DFT results

compound & symmetry & case & method & remark & result \\
\hline
process e⁻ + Ti(NH$_2$)$_2$ → Ti(NH$_2$)⁻ + NH$_2$ (DEA, gas phase) & - & - & B2GP-PLYP-D3(BJ)//ωB97X-D3(BJ) & not checked against measurements & thermodynamic threshold energy at 0 K 3.39 eV \\
NH$_2$/H-terminated AlN(10$\bar{1}$0) (one NH$_2$ on each surface Al, one H on each surface N) & - & band of the scissor of NH2 bonded to Al and Hf (mixed with the scissor of NH2 bonded to Al; one mode per cell) at the reacting site after the step N-H* + HfCl4 → N-HfCl3* + HCl, 0.9 nm² per periodic cell & rev-vdW-DF2 & not checked against measurements; the product may have lower forms & IR intensity per cell with the field normal to the surface 5.2 km/mol \\
chlorine-on-oxygen substitutional defect in amorphous indium-gallium-zinc oxide (In:Ga:Zn molar ratio of 2:2:1) & - & on a threefold O site with Ga (1.82, 1.86 Å) and Zn (1.95 Å) neighbors in the defect-free host, Fermi energy at the conduction band edge, with respect to ½Cl$_2$ and ½O$_2$ & DD-PBE0 & a learned potential made the glass; not checked against measurements; one site in one model & E$_f$ (q = +1) 2.44 eV \\
zinc-blende ZnSe & F$\bar{4}$3m & Sn on the Zn site (Sn$_{Zn}$), q = +2, defect density 1×10²⁰ cm⁻³, without phonon-carrier scattering & r2SCAN + T-matrix and Boltzmann transport & this method missed its lab check on dopants that give free carriers; the defect's scattering is probably a little low; the change in the bonds probably reaches beyond the atoms calculated & mode-averaged phonon-defect scattering rate at 0.5 THz with only the interatomic force constants (IFCs) perturbed 0.024 ns⁻¹; mode-averaged phonon-defect scattering rate at 1 THz with only the interatomic force constants (IFCs) perturbed 0.46 ns⁻¹; mode-averaged phonon-defect scattering rate at 1.5 THz with only the interatomic force constants (IFCs) perturbed 5.4 ns⁻¹; mode-averaged phonon-defect scattering rate at 2 THz with only the interatomic force constants (IFCs) perturbed 55 ns⁻¹; mode-averaged phonon-defect scattering rate at 3 THz with only the interatomic force constants (IFCs) perturbed 26 ns⁻¹ \\
amorphous InGaZnO4 of low density (5.24 g/cm³) & - & Ga atom (with a share of the trapped electrons; neighbours O at 1.87, 1.90 and 1.92 Å; nearest metal Zn at 2.51 Å; 1.81 Å from the defect) at an O vacancy (charge 0; the missing O was bonded to 1 In, 1 Ga and 1 Zn; nearest metals Zn at 1.6 Å, Ga at 1.8 Å, In at 2.5 Å, Zn at 2.6 Å and In at 3.1 Å) & HSE06 ΔSCF on r2SCAN geometries & not checked against measurements; a learned potential made the glass & Ga 2p chemical shift in binding energy, referenced to the average of all Ga sites in the defect-free film -0.62 eV \\
an O vacancy near the interface of monoclinic HfO2(001) on amorphous SiO2 & - & 3.5 Å into the monoclinic HfO2 from interface 2, at a site bonded to 3 Hf & TASK & one site in one model; the same calculation in HSE06 missed its lab check & U_eff (q = -1) 0.12 eV \\
adsorbed CHC on CoSi(100) (mixed Co/Si termination, 13.7 Si/nm² preadsorbed) & - & slab cell with a surface area of 1.17 nm² & r2SCAN+rVV10//rev-vdW-DF2 & the same calculation in rev-vdW-DF2 missed its lab check on clean surfaces; the slab's lower magnetic state isn't used & reaction energy of formation from gaseous CH$_4$ and gaseous H$_2$ 3.33 eV; weakening of adsorption relative to the clean surface (positive if weaker) -0.18 eV \\
a single Mo adatom on two layers of pseudomorphic Ag on W(110) & - & - & DFT (PBEsol) & the same calculation in r2SCAN+rVV10 missed its lab check on metal adatoms; the added element's arrangement is assumed & E$_{ad}$, free-atom reference (negative for exothermic adsorption) -2.400 eV \\
low quartz (SiO$_2$) & - & Ir on the Si site (Ir$_{Si}$), charge -3, spin 1, about C1 symmetry, nucleus: Ir with 4 O at 1.91 to 2.18 Å and 1 Si at 2.23 Å, part of the defect and with the most spin & PBEsol on HSE06 geometries & transition-metal guests' couplings missed their lab check; the ground state is unsure; the orbital term is left out, and may be large; the isotropic part lacks core polarization & axial ¹⁹³Ir hyperfine coupling b (A∥ = a + 2b) -14.0 MHz \\
sinoite (Si$_2$ON$_2$) & - & Pt interstitial defect (Pt$_{i}$), dopant-favourable growth limit, μ_Pt − μ_Pt(elemental) = -0.31 eV & r2SCAN with HSE06 band edges & a lower state may be missing; not checked against measurements & ΔE$_f$(q = +1) with the Fermi energy at the VBM 2.29 eV; ΔE$_f$(q = 0) with the Fermi energy at the VBM 4.80 eV; ΔE$_f$(q = -1) with the Fermi energy at the VBM 9.46 eV; ΔE$_f$(q = -2) with the Fermi energy at the VBM 13.72 eV; ΔH$_f$ (E$_F$ = E$_{VBM}$ + E$_g$/2) 4.80 eV \\
outward diffusion of H at the Cu(111) surface & - & the most weakly bound atom of an adsorbed layer of 9.9 H atoms/nm² (5 per cell), with the others left on the surface, from its most stable site 2.15 to 4.3 Å deep to that up to 2.15 Å deep & rev-vdW-DF2 & not checked against measurements & ZPE-uncorrected overall barrier 0.30 eV; zero-point energy (ZPE) contribution to the activation barrier 0.06 eV; pre-exponential factor at 300 °C 6.8e+12 s⁻¹ \\
non-crystalline Ga-Zn oxide of metal composition Ga:Zn = 1:1 & - & O atom (bonded to 2 Ga and 2 Zn; 2.68 Å from the defect) at an O vacancy (charge 0; the missing O was bonded to 3 Ga; nearest metals Ga at 1.5 Å, Ga at 1.7 Å, Ga at 2.7 Å, Zn at 3.1 Å and Zn at 3.2 Å) & HSE06 on r2SCAN geometries & such values missed their lab check; a learned potential made the glass & ¹⁷O QCC (C_Q) -1.83 MHz \\